m-HfO₂, interstitial Hf (Hfᵢ), μ_tot(q = +3) = 1 μB, μ_tot(q = +2) = 0 μB
functional: HISS
mass-weighted atomic displacement between the relaxed +3 and +2 charge states: 3.14 amu^½ Å
largest atom displacement on changing charge state, +3/+2: 0.16 Å

zinc-blende GaAs, As-on-Ga antisite defect (As_Ga), μ_tot(q = +1) = 1 μB, μ_tot(q = 0) = 0 μB
functional: HSE
remark: this level is far from its measurements
mass-weighted atomic displacement between the relaxed +1 and 0 charge states: 1.59 amu^½ Å
largest atom displacement on changing charge state, +1/0: 0.06 Å

C (space group Fd3̄m), substitutional Hg dopant (Hg_C), μ_tot(q = 0) = 2 μB, μ_tot(q = -1) = 1 μB
functional: HISS
remark: the spin is unsure
mass-weighted atomic displacement between the relaxed 0 and -1 charge states: 1.05 amu^½ Å
largest atom displacement on changing charge state, 0/-1: 0.06 Å

InGaZnO4 (space group P2/m), Zn on In's site, with its cations ordered, on the In site with 6 O neighbours at a mean 2.19 Å, net spin 2 μB at charge +1 and 1 μB at charge 0
functional: DD-r2SCAN
mass-weighted atomic displacement between the relaxed +1 and 0 charge states: 4.73 amu^½ Å
largest atom displacement on changing charge state, +1/0: 0.38 Å

diamond cubic Si (space group Fd3̄m), substitutional Sn dopant next to a H interstitial (Sn_Si–Hᵢ), total magnetic moment 0 μB for q = +1 and 1 μB for q = 0, metastable configuration at q = 0
functional: DD-r2SCAN
remark: one charge is never the lowest (negative U)
mass-weighted atomic displacement between the relaxed +1 and 0 charge states: 2.02 amu^½ Å
largest atom displacement on changing charge state, +1/0: 0.40 Å

interstitial H near the a-SiO₂/a-InGaZnO₄ interface in structure model 2, site in a-InGaZnO₄ at 0.2 Å from interface no. 1, bound to 1 O in the +1 state and to 1 In plus 1 Zn in the -1 state
functional: HSE
remark: one site in one model; one charge is only metastable; the glass itself may hold the carrier; includes a wider rearrangement of the stack; this method missed its lab check; includes rebonding
ΔQ between the relaxed geometries of charge states +1 and -1: 37.4 amu^½ Å

4H-SiC, B interstitial (Bᵢ), μ_tot(q = 0) = 1 μB, μ_tot(q = -1) = 0 μB
functional: DD-r2SCAN
remark: one charge is never the lowest (negative U)
mass-weighted atomic displacement between the relaxed 0 and -1 charge states: 2.10 amu^½ Å
largest atom displacement on changing charge state, 0/-1: 0.35 Å

diamond-cubic Ge (space group Fd3̄m), substitutional Re dopant (Re_Ge), μ_tot(q = 0) = 1 μB, μ_tot(q = -1) = 0 μB
functional: HSE
mass-weighted atomic displacement between the relaxed 0 and -1 charge states: 0.98 amu^½ Å
largest atom displacement on changing charge state, 0/-1: 0.04 Å

β-Si₃N₄, Si-on-N antisite defect next to a N vacancy defect (Si_N–Vac_N), 3-fold Si-coordinated N site (mean distance 1.73 Å) and 3-fold Si-coordinated N site (mean distance 1.74 Å), total magnetic moment 1 μB for q = +3 and 0 μB for q = +2
functional: DD-r2SCAN
remark: the pair isn't bound at some charges
mass-weighted atomic displacement between the relaxed +3 and +2 charge states: 1.32 amu^½ Å
largest atom displacement on changing charge state, +3/+2: 0.15 Å

hexagonal La₂O₃ (space group P3̄m1), O vacancy defect (Vac_O), oxygen site having 4 lanthanum neighbours, mean distance 2.39 Å, excess of spin-up over spin-down worth 1 μB at charge -1 and 2 μB at charge -2, charge -1 relaxed to a metastable form
functional: DD-r2SCAN
remark: one charge is never the lowest (negative U); the spin is unsure
mass-weighted atomic displacement between the relaxed -1 and -2 charge states: 2.83 amu^½ Å
largest atom displacement on changing charge state, -1/-2: 0.19 Å

wurtzite GaN (space group P6₃mc), N vacancy defect next to a H interstitial (Vac_N–Hᵢ), μ_tot(q = +2) = 0 μB, μ_tot(q = +1) = 1 μB
functional: DD-r2SCAN
remark: one charge is never the lowest (negative U)
mass-weighted atomic displacement between the relaxed +2 and +1 charge states: 3.07 amu^½ Å
largest atom displacement on changing charge state, +2/+1: 0.81 Å

H interstitial near the interface of fully strained Al₀.₂₅Ga₀.₇₅N on GaN(0001), 5.3 Å inside GaN from interface 1, where its (0001) Ga face meets Al₀.₂₅Ga₀.₇₅N, bonds to 1 N in charge state +1 and to 3 Ga in charge state -1
functional: HSE
remark: one site in one model; this method missed its lab check; includes rebonding
ΔQ between the relaxed geometries of charge states +1 and -1: 7.6 amu^½ Å

corundum (Al₂O₃), Ru interstitial (Ruᵢ), μ_tot(q = +2) = 0 μB, μ_tot(q = +1) = 1 μB
functional: DD-r2SCAN
mass-weighted atomic displacement between the relaxed +2 and +1 charge states: 1.61 amu^½ Å
largest atom displacement on changing charge state, +2/+1: 0.19 Å

HfZrO₄ (space group Pc), substitutional Ga on the Hf site (Ga_Hf), μ_tot(q = 0) = 1 μB, μ_tot(q = -1) = 0 μB
functional: DD-r2SCAN
remark: the same atoms are lower as another defect
mass-weighted atomic displacement between the relaxed 0 and -1 charge states: 3.30 amu^½ Å
largest atom displacement on changing charge state, 0/-1: 0.22 Å

zinc-blende SiGe, substitutional Fe on the Si site (Fe_Si), ordered alloy, total magnetic moment 4 μB for q = 0 and 5 μB for q = -1
functional: HSE
remark: the spin is unsure
mass-weighted atomic displacement between the relaxed 0 and -1 charge states: 1.25 amu^½ Å
largest atom displacement on changing charge state, 0/-1: 0.06 Å

α-quartz SiO₂, substitutional Pd on the Si site (Pd_Si), total magnetic moment 1 μB for q = -1 and 0 μB for q = -2, metastable configuration at q = -2
functional: DD-r2SCAN
remark: a lower state was found
mass-weighted atomic displacement between the relaxed -1 and -2 charge states: 7.21 amu^½ Å
largest atom displacement on changing charge state, -1/-2: 0.51 Å

wurtzite AlN, substitutional Y on the Al site next to an Al vacancy defect (Y_Al–Vac_Al), total magnetic moment 2 μB for q = -1 and 1 μB for q = -2, metastable configuration at q = -1
functional: DD-r2SCAN
mass-weighted atomic displacement between the relaxed -1 and -2 charge states: 1.58 amu^½ Å
largest atom displacement on changing charge state, -1/-2: 0.11 Å

C vacancy near the interface of SiO2 on 4H-SiC(11-20), site coordinated to 4 Si in the 4H-SiC layer, at a distance of 5.3 Å from interface 2
functional: HSE
remark: one site in one model; this method missed its lab check; includes rebonding
ΔQ between the relaxed geometries of charge states 0 and -2: 5.6 amu^½ Å

H_i near the interfaces of the ZrO₂/SiO₂/Si(001) stack, 6.5 Å into the Si from interface 1, the upper (001) face of Si against SiO₂, bonded to 2 Si at charge +1, bonded to 1 Si at charge -1
functional: HSE
remark: one site in one model; its depth differs with its charge; this method missed its lab check; includes rebonding
ΔQ between the relaxed geometries of charge states +1 and -1: 4.9 amu^½ Å

an O vacancy near the interface of SiO2 on Si0.5Ge0.5(001) strained to Si, 0.7 Å into the amorphous SiO2 from interface 2, at a site bonded to 2 Si
functional: HSE
remark: one site in one model; one charge is only metastable; includes a wider rearrangement of the stack; the carrier is trapped on other atoms nearby; not converged with the cell's size; this method missed its lab check; includes rebonding
ΔQ between the relaxed geometries of charge states 0 and -2: 21.8 amu^½ Å

H_i near the interfaces of the HfO₂/SiO₂/Si(110) stack, 0.1 Å into the amorphous SiO2 from interface 3, the second interface of SiO2 with HfO2, bonded to 1 O at charge +1, bonded to 2 Hf at charge -1
functional: HSE
remark: one site in one model; one charge is only metastable; this method missed its lab check; includes rebonding
ΔQ between the relaxed geometries of charge states 0 and -1: 10.0 amu^½ Å

bixbyite In2O3 (space group Ia-3), S on O's site, net spin 1 μB at charge +1 and 0 μB at charge 0
functional: HISS
remark: one charge is never the lowest (negative U)
mass-weighted atomic displacement between the relaxed +1 and 0 charge states: 3.62 amu^½ Å
largest atom displacement on changing charge state, +1/0: 0.37 Å

interstitial O near the interface of amorphous Al2O3 on amorphous InGa3Zn2O8, 0.9 Å into the amorphous InGa3Zn2O8 from interface 2, bonded to 1 Al + 1 Ga + 1 O at charge +2, bonded to 1 Ga + 1 In + 1 Zn at charge -2
functional: HSE
remark: one site in one model; a metastable level; the glass itself may hold the carrier; this method missed its lab check; includes rebonding
ΔQ between the relaxed geometries of charge states +2 and +1: 7.6 amu^½ Å

O vacancy near the SiO₂/Si₃N₄ interface, interface 2, depth 1.4 Å into a-SiO₂, 2 silicon neighbors
functional: HSE
remark: one site in one model; the defect moves or rebonds away from this site; this method missed its lab check; includes rebonding
ΔQ between the relaxed geometries of charge states +2 and 0: 14.8 amu^½ Å

V_N near the Si₃N₄/GaN interface on the polar faces of GaN, amorphous Si₃N₄ on GaN(0001̄) (N face), interface no. 2, 4.0 Å from the interface into the Si₃N₄, site with 3 Si nearest neighbours
functional: HSE
remark: one site in one model; the defect moves or rebonds away from this site; this method missed its lab check; includes rebonding
ΔQ between the relaxed geometries of charge states +1 and -1: 5.8 amu^½ Å

near-interface oxygen vacancy in a-HfO₂/a-SiO₂, interface 1, depth 3.1 Å into a-SiO₂, 2 silicon neighbors
functional: HSE
remark: one site in one model; this method missed its lab check; includes rebonding
ΔQ between the relaxed geometries of charge states +2 and 0: 19.7 amu^½ Å

3C-GaP, substitutional W on the Ga site (W_Ga), μ_tot(q = +1) = 2 μB, μ_tot(q = 0) = 1 μB
functional: DD-r2SCAN
mass-weighted atomic displacement between the relaxed +1 and 0 charge states: 1.01 amu^½ Å
largest atom displacement on changing charge state, +1/0: 0.03 Å

an O vacancy near the interface of amorphous HfO2 on monolayer MoS2, 4.2 Å into the amorphous HfO2 from interface 1, at a site bonded to 3 Hf
functional: HSE06+D3(BJ)
remark: one site in one model; one charge is only metastable; a lower structure may be missing; this method missed its lab check; includes rebonding
ΔQ between the relaxed geometries of charge states +2 and 0: 14.0 amu^½ Å

O vacancy near the interface of Hf₀.₅Zr₀.₅O₂ on SiO₂ on Si(001), 0.8 Å into the amorphous SiO2 from interface 3, the second interface of SiO2 with Hf0.5Zr0.5O2, at a site bonded to 1 Hf + 1 Si + 1 Zr
functional: HSE
remark: one site in one model; one charge is only metastable; the defect moves or rebonds away from this site; not converged with the cell's size; this method missed its lab check; includes rebonding
ΔQ between the relaxed geometries of charge states +1 and 0: 11.3 amu^½ Å